Calculated properties

crystal & method & remark & zero-point correction to the barrier to pass through the sheet from where it lands [eV] \\
\hline
single H atom on free-standing 1L h-BN with a single B vacancy rimmed by 3 substitutional O atoms & r²SCAN+rVV10 & the atom probably desorbs more easily than it passes & 0.14 \\